DFT results

crystal, case, theory, remark, result
amorphous ternary oxide containing gallium and zinc in a mole ratio of 1 to 5, "O atom (bonded to 3 Ga; 3.85 Å from the defect) at interstitial H (charge -1; as a hydroxyl; nearest metals Ga at 2.4 Å, Zn at 2.6 Å, Zn at 2.7 Å, Zn at 2.8 Å and Zn at 2.8 Å)", r2SCAN, "such values missed their lab check; a learned potential made the glass; metals trap two of the electrons, and in HSE06 such forms are almost never as stable as charge +1; includes a lasting rearrangement of the glass", quadrupole coupling C_Q of ¹⁷O 6.03 MHz; field-gradient asymmetry η 0.21
amorphous indium gallium zinc oxide with an atomic ratio of In:Ga:Zn = 2:1:3, "O atom (bonded to 2 In and 2 Zn; 3.36 Å from the defect) at an O vacancy holding one H (charge +1; as H on metal; the missing O was bonded to 1 Ga and 2 Zn; nearest metals Ga at 1.8 Å, Zn at 1.9 Å, Zn at 2.1 Å, Zn at 2.9 Å and Ga at 3.3 Å)", HSE06 on r2SCAN geometries, such values missed their lab check; a learned potential made the glass, quadrupole coupling C_Q of ¹⁷O 1.91 MHz
amorphous ternary oxide containing gallium and zinc in a mole ratio of 5 to 1, "O atom (bonded to 3 Ga; 2.43 Å from the defect) at an O vacancy holding one H (charge +1; as H on metal; the missing O was bonded to 3 Ga; nearest metals Ga at 1.8 Å, Ga at 1.8 Å, Ga at 2.0 Å, Zn at 2.9 Å and Ga at 3.0 Å)", LAK on r2SCAN geometries, such values missed their lab check; a learned potential made the glass, quadrupole coupling C_Q of ¹⁷O 4.25 MHz
amorphous ternary oxide containing indium and gallium in a mole ratio of 2 to 1, "O atom (bonded to 4 In at 2.14 to 2.31 Å), melt-quench model no. 4, without defects", HSE06 on r2SCAN geometries, such values missed their lab check; a learned potential made the glass, quadrupole coupling C_Q of ¹⁷O 4.42 MHz
amorphous ternary oxide containing indium and zinc in a mole ratio of 2 to 1, "O atom (bonded to 2 In and 1 Zn at 1.98 to 2.25 Å), melt-quench model no. 7, without defects", HSE06 on r2SCAN geometries, such values missed their lab check; a learned potential made the glass, quadrupole coupling C_Q of ¹⁷O 3.94 MHz
amorphous ternary oxide containing indium and gallium in a mole ratio of 1 to 1, "O atom (bonded to 1 In and 2 Ga; 3.49 Å from the defect) at an O vacancy (charge +2; the missing O was bonded to 1 In and 2 Ga; nearest metals In at 2.2 Å, Ga at 2.4 Å, Ga at 2.8 Å, In at 2.9 Å and In at 3.4 Å)", LAK on r2SCAN geometries, such values missed their lab check; a learned potential made the glass; includes a lasting rearrangement of the glass, quadrupole coupling C_Q of ¹⁷O 4.54 MHz
amorphous indium gallium zinc oxide with an atomic ratio of In:Ga:Zn = 5:1:3, "O atom (bonded to 1 In, 1 Ga and 2 Zn at 1.86 to 2.37 Å), melt-quench model no. 6, without defects", r2SCAN, such values missed their lab check; a learned potential made the glass, quadrupole coupling C_Q of ¹⁷O -3.66 MHz; field-gradient asymmetry η 0.12
amorphous indium gallium zinc oxide with an atomic ratio of In:Ga:Zn = 4:1:1, "O atom (bonded to 2 In, 1 Ga and 1 Zn at 1.82 to 2.30 Å), melt-quench model no. 6, without defects", HSE06 on r2SCAN geometries, such values missed their lab check; a learned potential made the glass, quadrupole coupling C_Q of ¹⁷O -1.89 MHz
amorphous ternary oxide containing indium and gallium in a mole ratio of 3 to 1, "O atom (bonded to 3 In; 3.75 Å from the defect) at an O vacancy (charge +2; the missing O was bonded to 3 In and 1 Ga; nearest metals Ga at 2.0 Å, In at 2.3 Å, In at 2.7 Å, In at 2.8 Å and In at 3.1 Å)", r2SCAN, such values missed their lab check; a learned potential made the glass, quadrupole coupling C_Q of ¹⁷O 4.27 MHz; field-gradient asymmetry η 0.52
amorphous indium gallium zinc oxide with an atomic ratio of In:Ga:Zn = 3:1:1, "O atom (bonded to 3 In at 2.08 to 2.13 Å) (the higher in coupling of 2 such), melt-quench model no. 8, without defects", r2SCAN, such values missed their lab check; a learned potential made the glass, quadrupole coupling C_Q of ¹⁷O 5.44 MHz; field-gradient asymmetry η 0.49
amorphous ternary oxide containing indium and zinc in a mole ratio of 1 to 2, "O atom (bonded to 1 In and 3 Zn at 1.93 to 2.21 Å), melt-quench model no. 5, without defects", HSE06 on r2SCAN geometries, "such values missed their lab check; a learned potential made the glass; the sign means little, as η is near 1", quadrupole coupling C_Q of ¹⁷O 2.18 MHz
amorphous indium gallium zinc oxide with an atomic ratio of In:Ga:Zn = 3:2:1, "O atom (bonded to 2 In and 2 Ga; 3.92 Å from the defect) at interstitial H (charge -1; as a hydroxyl; nearest metals Ga at 2.4 Å, Ga at 2.5 Å, In at 2.6 Å, In at 2.9 Å and Ga at 3.3 Å)", LAK on r2SCAN geometries, "such values missed their lab check; a learned potential made the glass; metals trap two of the electrons, and in HSE06 such forms are almost never as stable as charge +1", quadrupole coupling C_Q of ¹⁷O 2.50 MHz
amorphous ternary oxide containing indium and zinc in a mole ratio of 1 to 5, "O atom (bonded to 4 Zn; 3.25 Å from the defect) at an O vacancy (charge 0; the missing O was bonded to 4 Zn; nearest metals Zn at 1.7 Å, Zn at 1.7 Å, Zn at 1.8 Å, Zn at 2.4 Å and Zn at 3.2 Å)", r2SCAN, such values missed their lab check; a learned potential made the glass, quadrupole coupling C_Q of ¹⁷O -1.63 MHz; field-gradient asymmetry η 0.74
amorphous In-Zn oxide (In:Zn = 1:1), "O atom (bonded to 4 Zn; 2.85 Å from the defect) at interstitial H (charge -1; as H on metal; nearest metals Zn at 1.6 Å, Zn at 1.7 Å, In at 3.3 Å, Zn at 3.5 Å and In at 3.6 Å)", LAK on r2SCAN geometries, such values missed their lab check; a learned potential made the glass; usually not the lowest form at this charge, quadrupole coupling C_Q of ¹⁷O 1.52 MHz
amorphous indium gallium zinc oxide with an atomic ratio of In:Ga:Zn = 1:4:1, "O atom (bonded to 3 Ga; 3.19 Å from the defect) at an O vacancy holding one H (charge +1; as H on metal; the missing O was bonded to 1 In, 1 Ga and 1 Zn; nearest metals Ga at 1.9 Å, In at 2.2 Å, Zn at 2.2 Å, Ga at 3.4 Å and Ga at 3.6 Å)", HSE06 on r2SCAN geometries, such values missed their lab check; a learned potential made the glass, quadrupole coupling C_Q of ¹⁷O 6.22 MHz
amorphous ternary oxide containing indium and zinc in a mole ratio of 1 to 3, "O atom (of a hydroxyl; neighbours Zn at 1.99 Å (which has 4 O), Zn at 1.99 Å (4 O), Zn at 1.99 Å (4 O); H at 1.033 Å; 1.03 Å from the defect) at interstitial H (charge +1; as a hydroxyl; nearest metals Zn at 2.4 Å, Zn at 2.4 Å, Zn at 2.5 Å, Zn at 2.5 Å and In at 3.0 Å)", r2SCAN, "such values missed their lab check; a learned potential made the glass; includes a lasting rearrangement of the glass; the sign means little, as η is near 1", quadrupole coupling C_Q of ¹⁷O 2.45 MHz; field-gradient asymmetry η 0.86